Simulation summary

| Formula | Space group | System | Theory | Remark | Result | experimental value |
|---|---|---|---|---|---|---|
| MnAlSi | P4/nmm | (001) surface, 22.8 Å film | r2SCAN meta-GGA | - | net moment 0.74 μB/atom | - |
| CaB2H8 | P42/m | neutral H interstitial, 44-atom cell, from the pure elements | GGA-PBEsol | - | defect formation energy 2.50 eV | - |
| Li₃AlGa₂O₆ | C2/m | - | r2SCAN meta-GGA | - | hole mass (harmonic mean over directions) 1.662 m_e | - |
| VW4Si3 | I4/mcm | (100) surface, 9.6 Å film | MS-PBEl | - | work function 4.65 eV | - |
| HfZrTaSi₆ | P2 | neutral Hf-on-Ta antisite defect (Hf(Ta)), 36-atom cell | r2SCAN meta-GGA | - | density of states within about 0.4 eV of the Fermi level 0.284 states/eV per atom | - |
| ordered Sc₀.₅Al₀.₅N | Pm | neutral vacancy on the N sublattice (V(N)) (site 1 of 8), 32-atom cell, from the pure elements | r²SCAN+D3(BJ) | doubtful: it includes the strain energy of another functional's geometry | defect formation energy 5.28 eV | - |
| CsMg₄As₃ | P4/mmm | neutral vacancy on the Cs sublattice (V(Cs)), 32-atom cell, from the pure elements | r2SCAN meta-GGA | - | defect formation energy 3.38 eV | - |
| SnGeSeTe | Cc | - | HISS | - | theoretical smallest direct gap 0.389 eV | - |
| (110)-oriented Ti₂FeCoSb₂ surface | I4̄2d | 6.2 Å film | PET-OMat-S (machine-learned potential) | - | surface energy 1.67 J/m2 | - |
| ZrO2 | P42/nmc | - | HSE03 | - | theoretical widest gap near the Fermi level 5.474 eV; theoretical gap between filled and empty levels 5.474 eV | band gap = 5.8 eV (tetragonal) |
| rock-salt indium arsenide | Fm3̄m | P-for-As substitution (P(As)), 1 in 16 | PET-OMAD-S (machine-learned potential) | - | substitution energy 0.11 eV | - |
| Y₆Bi₂Sb₃Te | C2/m | - | optPBE-vdW | - | density of states within about 0.4 eV of the Fermi level 0.239 states/eV per atom | - |
| Cu₃SbS₄ | Pmn2₁ | - | DFT-LDA | doubtful: the average over energy may be far from the value at the Fermi level itself, and can even change the other way | density of states within about 0.4 eV of the Fermi level 0.275 states/eV per atom | - |
| (112̄0)-oriented ordered ScTe₀.₅Se₀.₅ surface | P6₃/mmc | 3.9 Å film | GGA-PBEsol | - | surface energy 0.72 J/m2 | - |
| alpha′-gallium(III) sulfide | Cc | - | evGW0@PBEsol | - | theoretical widest gap near the Fermi level 3.237 eV; theoretical gap between filled and empty levels 3.237 eV | band gap = 3.2 eV |
| BiSb₂GaTe₆ | Cm | neutral vacancy on the Te sublattice (V(Te)) (site 4 of 6), 30-atom cell, from the pure elements | r²SCAN+rVV10 | doubtful: it includes the strain energy of another functional's geometry | defect formation energy 1.26 eV | - |
| (100)-oriented SrAg₂GaGe surface | I4mm | 6.7 Å film | GGA-PBEsol | - | theoretical band gap 0.00 eV | - |
| BaSe3 | Cmcm | (001) surface, 5.8 Å film | vdW-DF3-opt1 | doubtful: it includes the strain energy of another functional's geometry | surface energy 0.31 J/m2 | - |
| In₂Ga₂P₃As | P3m1 | neutral In-on-P antisite defect (In(P)) (site 5 of 6), 48-atom cell | GGA-PBEsol | doubtful | net spin moment of the cell 0.094 μB | - |
| (112̄0)-oriented AgNiS₂ surface | P6₃/mmc | 8.3 Å film | HSE06 hybrid DFT | - | density of states within about 0.2 eV of the Fermi level 0.326 states/eV per atom | - |
| (110)-oriented Cr₃Ru surface | P4/mmm | 8.0 Å film | GGA-PBEsol | doubtful | work function 5.01 eV | - |
| ordered Cs₀.₂Rb₀.₈I | R3̄m | Ba-for-Rb substitution (Ba(Rb)) (site 2 of 2), 1 in 12 | GGA-PBEsol | - | substitution energy 0.75 eV | - |
| BaNi₃Zn₂ | P6/mmm | - | DFT-LDA | - | density of states within about 0.4 eV of the Fermi level 0.524 states/eV per atom | - |
| ZnCd₂In₃P₃Se₃ | Cm | - | GGA-PBEsol | - | bulk modulus 61 GPa | - |